Simulation summary

According to HSE12s, a (0001) slab of intermetallic Pt3Sn [P6_3/mmc] (film thickness 6.9 Å) has a calculated band gap of 0.00 eV. At the HSE level, a neutral Nb vacancy in NbRu3Ni2Al4 [Amm2] (40-atom cell) shows an electronic density of states near the Fermi level (within about 0.4 eV) of 0.216 states/eV per atom. According to HISS, a (001) slab of Zr4TaN4 (zirconium tantalum nitride) [I4/m] (film thickness 4.6 Å) has a work function φ of 2.75 eV. According to r2SCAN+rVV10, nickel replacing gold (Ni(Au)) (site 3 of 3) in intermetallic Pd2Au5Zn [Pbam] (substituted fraction x = 1/20) (remark: doubtful: it includes the strain energy of another functional's geometry) has a substitution energy E_sub of 0.57 eV. At the r2SCAN+SOC level, intermetallic LaAgPb [P6_3mc] shows an electronic density of states near the Fermi level (within about 0.2 eV) of 0.176 states/eV per atom. At the r²SCAN level, bromine replacing sulfur (Br(S)) (site 1 of 5) in a sheet of Mo2S5SeTi (substituted fraction x = 1/15) (remark: doubtful) shows a work function φ of 5.76 eV. At the HSE level, a (010) slab of intermetallic Au2Al [Cmc2_1] (film thickness 4.4 Å) shows an electronic density of states near the Fermi level (within about 0.2 eV) of 0.256 states/eV per atom. According to OFR2, intermetallic MoRh6Ga [P4/mmm] has an electronic density of states near the Fermi level (within about 0.4 eV) of 0.719 states/eV per atom. According to r²SCAN, a (010) slab of BaVSn2F8 (barium vanadium tin fluoride) [P-1] (film thickness 11.0 Å) has a surface energy of 0.14 J/m^2. At the GGA-PBEsol level, niobium replacing zirconium (Nb(Zr)) in InSSeZr [R3m] (substituted fraction x = 1/7) shows a substitution energy E_sub of 1.48 eV. According to MACE-MPA-0 (machine-learned potential), ClHfS2Tl [P2_1/m] (remark: without LO-TO splitting) has a highest Γ-point phonon frequency of 321 cm-1. According to SOGGA, the neutral gallium vacancy (V(Ga)) (5-fold site) in Y2Ni4Ga3Si (yttrium nickel gallium silicide) [P-4m2] (vs. pure elements, 30 atoms/cell) (remark: doubtful: it includes the strain energy of another functional's geometry) has a formation enthalpy of 2.70 eV. According to HSE, molybdenum replacing gallium (Mo(Ga)) in chalcopyrite silver gallium diselenide (substituted fraction x = 1/10) has a calculated energy gap between occupied and unoccupied states of 0.609 eV, a total magnetization of the cell of 1 μB and a maximum site-projected spin moment of 0.816 μB. According to MEAM (force field), a (100) slab of intermetallic TiV3 [P4/nmm] (film thickness 8.9 Å) has a surface energy of 2.79 J/m^2. At the GGA-PBEsol level, the (11-20) surface of Sc3O [P6322] (13.9 Å film) shows a surface energy of 1.61 J/m^2. At the HSE level, a neutral cadmium self-interstitial (Cd(i)) in Cd3Se2Te [I-4m2] (simulation box of 30 atoms) shows a maximum displacement of a host atom from its unrelaxed position of 0.137 Å. At the GGA-PBEsol level, tantalum replacing zirconium (Ta(Zr)) in intermetallic ZrFeCoIn [F-43m] (doped with 12.5% tantalum) (remark: doubtful: the average over energy may be far from the value at the Fermi level itself, and can even change the other way) shows an electronic density of states near the Fermi level (within about 0.4 eV) of 0.704 states/eV per atom. At the r²SCAN level, tantalum replacing niobium (Ta(Nb)) in Sr3Nb2O7 (strontium niobium oxide) [I4/mmm] (substituted fraction x = 1/4) shows a lattice parameter along the a axis of 4.021 Å, a length of lattice vector c of 20.76 Å, a mean dopant-site bond length (CN = 6) of 2.002 Å and a lattice volume change on a per-atom basis of 0.015 %. At the SevenNet-l3i5 (machine-learned potential) level, sulfur replacing bromine (S(Br)) (site 1 of 2) in Br3FPdTl2 [Amm2] (substituted fraction x = 1/12) (remark: doubtful: it includes the strain energy of another functional's geometry) shows a substitution energy E_sub of 1.19 eV. According to PET-MAD-S 1.6 (machine-learned potential), a neutral Cd vacancy (site 2 of 2) in PbCd2Hg2Se5 [P1] (30-atom cell, from the pure elements) has a formation enthalpy of 2.50 eV. At the GGA-PBEsol level, ZnPbSe2 (zinc lead selenide) [P4/mmm] shows a K0 of 60 GPa. According to r²SCAN, intermetallic PdAg5Sn2 [P3m1] has an electronic density of states near the Fermi level (within about 0.4 eV) of 0.319 states/eV per atom. At the vdW-DF-C09 level, MoInF6 [R-3] shows a maximum site-projected spin moment of 2.392 μB. According to HSE, Ca8BiSbTe4Br2 [C222] has a harmonic mean of the directional hole effective masses of 0.336 m0 and a median energy of optical excitations of 5.134 eV.